Simulation summary

At the PET-OMat-S (machine-learned potential) level, orthorhombic tin silicide (SnSi) (I2_12_12_1) shows a ΔHf of 0.1 eV atom⁻¹.